Calculated properties

PBEsol gives CoPt<sub>2</sub>Pd<sub>5</sub> (I4/mmm) (AFM stacking of FM (101) layers) an average volume per atom of 14.2 Å³ per atom. LDA+U+SOC gives RbGdSeS (P2/m) (remark: doubtful) an electron effective mass of 0.47 m0. MN15-L gives WMoSi<sub>3</sub>C<sub>5</sub> (R3m) (-4.5% (0001) biaxial strain) a density of states within about 0.2 eV of the Fermi energy of 0.404 states/eV per atom. r2SCAN gives KHBr<sub>2</sub> (I4/mcm) (+3% shear deformation between [001] and [100]) a hole effective mass m<sub>h</sub>* harmonically averaged over directions of 1.070 m0, an elastic strain energy of 0.447 meV/atom and a shear stress τ of 0.171 GPa. LDA predicts that LaMnGe (P4/nmm) (-1% uniaxial strain along [001]) has an elastic strain energy of 0.374 meV/atom and an applied uniaxial stress (σ > 0 for tension) of -0.483 GPa. r2SCAN+D3(BJ) predicts that C<sub>16</sub>H<sub>8</sub>Br<sub>2</sub>As<sub>2</sub>O<sub>2</sub> (P2<sub>1</sub>/c) (remark: doubtful: the cells may differ in a second way, such as a distortion that only some of them made, so their differences needn't come from the stated change) has a wavenumber of the lowest-lying optical phonon at the Brillouin zone centre (negative if imaginary) of -35.41 cm^-1. TM predicts that C2H4O2SSe (Pc) (at 6 GPa) has a computed VBM–CBM gap of 2.89 eV. LAK predicts that Ta<sub>2</sub>TiSi<sub>3</sub>C<sub>6</sub> (P3m1) (+3% (11-20) biaxial strain) has a computed VBM–CBM gap of 0.00 eV. HSE06 predicts that ScAgO<sub>2</sub> (P6<sub>3</sub>/mmc) (at the lattice parameters of LuAgO<sub>2</sub>) has a bulk modulus K of 75 GPa. HSE06 predicts that BeHg<sub>6</sub>Te<sub>7</sub> (R3) has a computed VBM–CBM gap of 0.46 eV. r2SCAN predicts that ordered Sr<sub>0.5</sub>Ca<sub>0.5</sub>F<sub>2</sub> (Cmcm) has a formation enthalpy of -4.08 eV atom⁻¹. TPSS predicts that In6WO12 (R-3) (+1.2% uniaxial strain along [0001]) has an elastic strain energy of 0.932 meV/atom and an applied uniaxial stress (σ > 0 for tension) of 2.266 GPa. r2SCAN+SOC gives YPd<sub>5</sub>Al<sub>4</sub> (P4/mmm) an average volume per atom of 15.5 Å³ per atom. PET-OMat-S (machine-learned potential) predicts that Na<sub>2</sub>NbBr<sub>4</sub>I<sub>2</sub> (I4/mmm) has an average volume per atom of 35.1 Å³ per atom. HSE12s predicts that Hf<sub>2</sub>ZrN (Cmmm) (remark: without LO-TO splitting) has a highest optical phonon frequency at Γ of 637 cm^-1. PBEsol gives ordered Sn<sub>0.75</sub>Ge<sub>0.25</sub>S (R3m) a C<sub>44</sub> of 35.94 GPa, a ν (Hill average) of 0.325, a longitudinal wave speed c<sub>L</sub> in a polycrystal of 3.787 km/s, a v<sub>t</sub> (polycrystal) of 1.929 km/s and a Θ<sub>D</sub> (elastic) of 225.4 K. r2SCAN gives LaPd<sub>2</sub>Zn<sub>2</sub> (I4/mmm) a bulk modulus K of 96 GPa. rVV10 gives C<sub>20</sub>Cl<sub>14</sub>N<sub>4</sub> (P-1) (at a pressure of 3 GPa) a computed VBM–CBM gap of 1.17 eV. r2SCAN predicts that Nb<sub>3</sub>TaVN<sub>5</sub> (Cm) (+1% (001) biaxial strain) (remark: doubtful: the average over energy may be far from the value at the Fermi level itself, and can even change the other way) has a density of states within about 0.2 eV of the Fermi energy of 0.098 states/eV per atom. PBEsol gives BaSrCl4 (P4/mmm) (+2.4% biaxial strain in the (110) plane) an average volume per atom of 30.5 Å³ per atom. HSE06 predicts that Fe3CoPtNi7 (Pmmm) has a density of states within about 0.4 eV of the Fermi energy of 0.193 states/eV per atom, a near-E<sub>F</sub> spin polarization of -1.79 % and a maximum spin magnetic moment on a single atom of 3.527 μB. r2SCAN gives In<sub>4</sub>NP<sub>2</sub>As (I-42m) a formation enthalpy of -0.21 eV atom⁻¹. PET-OMat-S (machine-learned potential) predicts that BaCuTiH6 (F-43m) has a bulk modulus K of 48 GPa. r2SCAN gives VGaF<sub>3</sub> (Pm-3m) (-1% (001) biaxial strain) a net magnetization of 0.00 Bohr magnetons per atom. PBEsol gives MgCdZnSe<sub>2</sub>S (P1) (P1 chemical order, 50% hetero-pairs) a computed VBM–CBM gap of 1.42 eV. ωB97X predicts that LuHI2 (P63/mmc) (+0.8% uniaxial strain along [11-20]) has a computed VBM–CBM gap of 8.07 eV. vdW-DF-cx predicts that Ba3VN3 (Cmcm) (on the lattice of Sr3VN3) has a density of states within about 0.4 eV of the Fermi energy of 0.232 states/eV per atom. SCAN gives Ta<sub>2</sub>NbVO<sub>10</sub> (Cm) (remark: doubtful) an electron effective mass of 0.70 m0. r2SCAN gives HfSn2 (Cmcm) a lattice parameter along the a axis of 4.127 Å, a unit-cell parameter b of 15.67 Å, a lattice constant c of 4.202 Å, a mass per unit volume of 10.16 g/cm³, an average nearest-neighbor distance ⟨d<sub>NN</sub>⟩ of 2.969 Å and a shortest Hf–neighbor distance in the first coordination shell of 3.001 Å. r2SCAN gives Na<sub>2</sub>Cd<sub>2</sub>GeSn (P-6m2) a computed VBM–CBM gap of 0.00 eV. r2SCAN+D3(BJ) gives Pt<sub>2</sub>ZnGe<sub>2</sub> (P-3m1) (at a pressure of 2 GPa) a density of states within about 0.2 eV of the Fermi energy of 0.380 states/eV per atom. LDA predicts that In<sub>5</sub>GaAs<sub>4</sub>Sb<sub>2</sub> (Pmm2) has an average volume per atom of 28.9 Å³ per atom.